Nb3RuZr (R3m) by PET-OMAD-S (machine-learned potential) -> formation enthalpy -0.13 eV atom⁻¹
AsIn6P4Sb (C222) by GGA-PBEsol -> formation enthalpy -0.16 eV atom⁻¹
BaPdSr2 (Cmcm) by r2SCAN+SOC -> formation enthalpy -0.34 eV atom⁻¹
Sc2AsSe (P63/mmc) by HSE06 -> formation enthalpy -1.75 eV atom⁻¹
P2ScTi2Zr (I4mm) by N12 (remark: doubtful: it includes the strain energy of another functional's geometry) -> formation enthalpy -1.28 eV atom⁻¹
Sr2Pd2Ag (P4/mbm) by HSE06 (remark: doubtful: it includes the strain energy of another functional's geometry) -> formation enthalpy -0.54 eV atom⁻¹
MnNi3Te2Se2 (Cmm2) by r²SCAN -> formation enthalpy -0.24 eV atom⁻¹
CrMo5Ge2 (P-4m2) by r²SCAN -> formation enthalpy -0.08 eV atom⁻¹
Ag4GeSb3 (Pm-3m) by GGA-PBEsol -> formation enthalpy 0.22 eV atom⁻¹
Cu3Ge2Sc3Si (P-62m) by PET-OMAD-S (machine-learned potential) -> formation enthalpy -0.73 eV atom⁻¹
Hf2In3Mg (P4/mmm) by LDA (remark: doubtful: it includes the strain energy of another functional's geometry) -> formation enthalpy -0.18 eV atom⁻¹
O12ScY7 (Pm) by HSE06 -> formation enthalpy -3.59 eV atom⁻¹